Computed values

Task: estimate the LDA result for B3P2As(11-20) surface (No. 156) (9.8 Å thick film).
Answer: ionization energy 5.59 eV

Task: estimate the PBEsol result for ScAsS(100) surface (No. 129) (7.3 Å thick film).
Answer: surface energy 0.81 J/m2

Task: estimate the r2SCAN+SOC result for Sc6Ir5Pt(010) surface (No. 65) (13.3 Å thick film).
Answer: surface energy 2.09 J/m2

Task: estimate the PBEsol result for the (010) surface of TaNb2Mo3 (Amm2) (8.0 Å film).
Answer: density of states within about 0.2 eV of the Fermi level 1.042 states/eV per atom

Task: estimate the PBEsol result for IrPt8 (I4/mmm).
Answer: bulk modulus 298 GPa

Task: estimate the HSE06 result for Se_{O} (next to 2 Ti) in layered perovskite distrontium titanate (1 out of 20).
Answer: lattice constant c 12.53 Å, mean distance from the doped site to its 2 nearest neighbours 2.408 Å and change in volume per atom 6.577 %

Task: estimate the PET-OMat-S (machine-learned potential) result for Ta2Nb2CN3 (No. 8).
Answer: shear modulus (Hill average) 162.7 GPa, Young's modulus (Hill average) 417.6 GPa and Poisson's ratio (Hill average) 0.283

Task: estimate the PBEsol result for La3BiIn4O12 (No. 6).
Answer: hole mass (harmonic mean over directions) 2.604 m_e and energy of mixing from BiInO3 and LaInO3 in the Pnma structure 1.651 meV/atom

Task: estimate the HSE06 result for O_{N} (site 1 of 6) in ordered In0.625Al0.375N (No. 6) (1 out of 16).
Answer: substitution energy -1.80 eV

Q: What does r2SCAN give for Au substituting for Pt (site 3 of 3) in Sr2CaPt4Ga3 (C222) (1 in 12)?
A: The density of states within about 0.4 eV of the Fermi level is 0.450 states/eV per atom.

Task: estimate the PBEsol result for Pt9Ge5As (No. 11) (middle dopant–dopant configuration).
Answer: density of states within about 0.4 eV of the Fermi level 0.383 states/eV per atom

Q: What does PBEsol give for MoRh2Al(110) surface (No. 123) (7.9 Å thick film)?
A: The surface energy is 2.71 J/m2.

Task: estimate the HSE06 result for the (101) surface of FeZn (P4/mmm) (10.5 Å film) (remark: doubtful: the cells may be in different spin or electronic states, so their differences needn't come from the stated change).
Answer: work function 4.63 eV

Q: What does mBEEF give for P_{V} (site 2 of 3) in Ba5V5O14 (No. 164) (1 out of 5)?
A: The density of states within about 0.4 eV of the Fermi level is 0.151 states/eV per atom, the spin polarisation near the Fermi level is 86.63 %, the net spin moment of the cell is 5 μB and the largest spin moment on one atom is 2.201 μB.

Q: What does OFR2 give for Pt4AgZn5 (No. 123)?
A: The density of states within about 0.4 eV of the Fermi level is 0.242 states/eV per atom.

Task: estimate the PBEsol result for Mn_{Mo} in MoPt3 (No. 123) (1 out of 9).
Answer: density of states within about 0.4 eV of the Fermi level 0.824 states/eV per atom, spin polarisation near the Fermi level 2.57 %, net spin moment of the cell 2.951 μB and largest spin moment on one atom 3.129 μB